Simulation summary

r²SCAN+rVV10 predicts that a 3-atom bismuth nucleus on the clean monoclinic HfO2(-111) surface (most favorable adsorption geometry found, cluster unreacted with the surface) (remark: this method missed its lab check) has an energy per atom to break the cluster up completely into isolated adatoms on the surface of 1.14 eV, a reaction energy for cluster(N) → cluster(N−1) + isolated adatom, all adsorbed of 1.72 eV and a cluster binding energy per atom with respect to atoms in vacuum (> 0 if bound) of 2.10 eV.
r²SCAN+rVV10 predicts that Bi cluster with 2 atoms on H-covered Si(111), at one H per top Si atom (most favorable adsorption geometry found, cluster unreacted with the surface) (remark: this method missed its lab check; rests on an intact structure that is metastable against reacting with the surface) has an energy per atom to break the cluster up completely into isolated adatoms on the surface of 1.07 eV and a reaction energy for cluster(N) → cluster(N−1) + isolated adatom, all adsorbed of 2.13 eV.
RPBE predicts that Ni5 cluster on Cu(100) (most favorable adsorption geometry found, cluster unreacted with the surface) (remark: the same calculation in r2SCAN+rVV10 missed its lab check) has an energy per atom to break the cluster up completely into isolated adatoms on the surface of 0.44 eV, an energy per atom above the bulk-metal reference of 0.74 eV, a cluster binding energy per atom with respect to atoms in vacuum (> 0 if bound) of 3.40 eV and a dissociation energy into adsorbed 3-atom and 2-atom clusters of 0.88 eV.
DFT (PBEsol) gives Co_2 cluster on 1L-WSe2 (most favorable adsorption geometry found, cluster unreacted with the surface) (remark: the same calculation in r2SCAN+rVV10 missed its lab check; an atom lies within the surface; rests on an intact structure that is metastable against reacting with the surface; the flat form isn't level) an energy per atom to break the cluster up completely into isolated adatoms on the surface of 0.49 eV, a reaction energy for cluster(N) → cluster(N−1) + isolated adatom, all adsorbed of 0.99 eV, an energy per atom above the bulk-metal reference of 2.62 eV and a cluster binding energy per atom with respect to atoms in vacuum (> 0 if bound) of 3.20 eV.
r²SCAN+rVV10 gives Cu_2/TiN(100) (clean surface) (most favorable adsorption geometry found, cluster unreacted with the surface) (remark: this method missed its lab check) an energy per atom to break the cluster up completely into isolated adatoms on the surface of 0.57 eV, a reaction energy for cluster(N) → cluster(N−1) + isolated adatom, all adsorbed of 1.13 eV, an energy per atom above the bulk-metal reference of 1.62 eV and a cluster binding energy per atom with respect to atoms in vacuum (> 0 if bound) of 2.52 eV.
DFT (PBEsol) predicts that Au6 cluster on Ru(0001) (most favorable adsorption geometry found, cluster unreacted with the surface) (remark: the same calculation in r2SCAN+rVV10 missed its lab check; a larger cell may hold a lower, longer shape) has an energy per atom to break the cluster up completely into isolated adatoms on the surface of 0.19 eV, a reaction energy for cluster(N) → cluster(N−1) + isolated adatom, all adsorbed of 0.30 eV, an energy per atom above the bulk-metal reference of -0.14 eV, a cluster binding energy per atom with respect to atoms in vacuum (> 0 if bound) of 3.87 eV, a dissociation energy into adsorbed 4-atom and 2-atom clusters of 0.50 eV and a dissociation energy into adsorbed 3-atom and 3-atom clusters of 0.43 eV.
r²SCAN+rVV10 gives W4 cluster on Ir(111) (most favorable adsorption geometry found, cluster unreacted with the surface) (remark: this method missed its lab check) an energy per atom to break the cluster up completely into isolated adatoms on the surface of 0.24 eV, a reaction energy for cluster(N) → cluster(N−1) + isolated adatom, all adsorbed of 0.18 eV, an energy per atom above the bulk-metal reference of 1.45 eV, a cluster binding energy per atom with respect to atoms in vacuum (> 0 if bound) of 6.90 eV and a dissociation energy into adsorbed 2-atom and 2-atom clusters of 1.47 eV.
r²SCAN+rVV10 gives a 5-atom tungsten cluster supported on fluorinated α-Al2O3(0001) at a bridging fluorine coverage of 15.3 nm⁻² (most favorable adsorption geometry found, cluster unreacted with the surface) (remark: this method missed its lab check; rests on an intact structure that is metastable against reacting with the surface; the program warned about an electronic state) an energy per atom to break the cluster up completely into isolated adatoms on the surface of 3.83 eV, a reaction energy for cluster(N) → cluster(N−1) + isolated adatom, all adsorbed of 5.89 eV, an energy per atom above the bulk-metal reference of 4.36 eV, a cluster binding energy per atom with respect to atoms in vacuum (> 0 if bound) of 3.99 eV and a dissociation energy into adsorbed 3-atom and 2-atom clusters of 7.27 eV.
RPBE predicts that Ir_2/W2N(001), tetragonal β-Mo2N prototype, unterminated (best structure found, including reacted configurations) (remark: the same calculation in r2SCAN+rVV10 missed its lab check; it reacts with the surface, and a lower structure may well be missing; the surface is metastable, as it has a lower form) has an energy per atom to break the cluster up completely into isolated adatoms on the surface of -0.08 eV, an energy per atom above the bulk-metal reference of 0.05 eV and a cluster binding energy per atom with respect to atoms in vacuum (> 0 if bound) of 6.48 eV.
r²SCAN+rVV10 predicts that Pt2 supported on 4H-SiC(0001) with one H bonded to every surface Si atom (best structure found, including reacted configurations) (remark: this method missed its lab check; it reacts with the surface, and a lower structure may well be missing) has an energy per atom to break the cluster up completely into isolated adatoms on the surface of 0.44 eV, an energy per atom above the bulk-metal reference of 1.40 eV and a cluster binding energy per atom with respect to atoms in vacuum (> 0 if bound) of 4.71 eV.
RPBE gives a 4-atom Sn cluster on bare cubic TaN(100), distorted (lowest form found, unreacted with the surface) (remark: the same calculation in r2SCAN+rVV10 missed its lab check; a soft, vacancy-free slab, unlike the real crystal) an energy per atom to break the cluster up completely into isolated adatoms on the surface of 0.06 eV, a reaction energy for cluster(N) → cluster(N−1) + isolated adatom, all adsorbed of 0.22 eV, a cluster binding energy per atom with respect to atoms in vacuum (> 0 if bound) of 2.73 eV and a dissociation energy into adsorbed 2-atom and 2-atom clusters of 0.16 eV.
r²SCAN+rVV10 gives Ti3 cluster on Co(0001) (most favorable adsorption geometry found, cluster unreacted with the surface) (remark: this method missed its lab check) an energy per atom to break the cluster up completely into isolated adatoms on the surface of -0.13 eV, a reaction energy for cluster(N) → cluster(N−1) + isolated adatom, all adsorbed of -0.08 eV, an energy per atom above the bulk-metal reference of 0.02 eV and a cluster binding energy per atom with respect to atoms in vacuum (> 0 if bound) of 4.86 eV.
r²SCAN+rVV10 gives Ag_5/GaN(10-10) (clean surface) (most favorable adsorption geometry found, cluster unreacted with the surface) (remark: this method missed its lab check) an energy per atom to break the cluster up completely into isolated adatoms on the surface of 0.72 eV, a reaction energy for cluster(N) → cluster(N−1) + isolated adatom, all adsorbed of 1.01 eV, an energy per atom above the bulk-metal reference of 0.75 eV, a cluster binding energy per atom with respect to atoms in vacuum (> 0 if bound) of 2.42 eV and a dissociation energy into adsorbed 3-atom and 2-atom clusters of 0.84 eV.
r²SCAN+rVV10 predicts that W4 cluster on Mo(110) (most favorable adsorption geometry found, cluster unreacted with the surface) (remark: this method missed its lab check) has an energy per atom to break the cluster up completely into isolated adatoms on the surface of 0.59 eV, a reaction energy for cluster(N) → cluster(N−1) + isolated adatom, all adsorbed of 1.24 eV, an energy per atom above the bulk-metal reference of 1.26 eV, a cluster binding energy per atom with respect to atoms in vacuum (> 0 if bound) of 7.09 eV and a dissociation energy into adsorbed 2-atom and 2-atom clusters of 1.37 eV.
DFT (PBEsol) predicts that a 5-atom Ta cluster on graphene (lowest form found, unreacted with the surface) (remark: the same calculation in r2SCAN+rVV10 missed its lab check) has an energy per atom to break the cluster up completely into isolated adatoms on the surface of 3.66 eV, a reaction energy for cluster(N) → cluster(N−1) + isolated adatom, all adsorbed of 5.15 eV, an energy per atom above the bulk-metal reference of 3.08 eV, a cluster binding energy per atom with respect to atoms in vacuum (> 0 if bound) of 5.85 eV and a dissociation energy into adsorbed 3-atom and 2-atom clusters of 5.97 eV.
DFT (PBEsol) gives a 4-atom Pt cluster on Ta(110) (lowest form found, unreacted with the surface) (remark: the same calculation in r2SCAN+rVV10 missed its lab check) an energy per atom to break the cluster up completely into isolated adatoms on the surface of 0.01 eV, a reaction energy for cluster(N) → cluster(N−1) + isolated adatom, all adsorbed of 0.10 eV, an energy per atom above the bulk-metal reference of -1.26 eV and a dissociation energy into adsorbed 2-atom and 2-atom clusters of 0.21 eV.